We ran HSE06 with spin–orbit coupling on CB electrons in Zn3Te2Se (Cc) and found that its thermoelectric power (TEP) at 600 K with doping of 1e+18 per cubic centimetre is -319 uV/K, its thermoelectric power (TEP) at 600 K with doping of 1e+19 per cubic centimetre is -143 uV/K and its thermoelectric power (TEP) at 600 K with doping of 1e+20 per cubic centimetre is -55 uV/K.
When Bi3O3(AsO4) (R3m) is calculated with r2SCAN (remark: signs depend on the cell's orientation), the electro-optic coefficient r33 is 10.9 pm/V, the electro-optic coefficient r51 is 6.23 pm/V, the electro-optic coefficient r13 is 5.74 pm/V and the electro-optic coefficient r22 is 1.09 pm/V.
When AgIn4AlTe8 (P-42m) is calculated with r2SCAN+rVV10 (remark: without LO-TO splitting), the ω_max(Γ) is 312 cm-1.
When holes in LiBaB3S6 (Cc) is calculated with HSE06 with spin–orbit coupling, the maximum power factor per unit relaxation time (PF/τ) at 300 K is 8.6 ×10¹⁰ W/(m K² s), the maximum power factor per unit relaxation time (PF/τ) at 600 K is 11 ×10¹⁰ W/(m K² s) and the maximum power factor per unit relaxation time (PF/τ) at 900 K is 11 ×10¹⁰ W/(m K² s).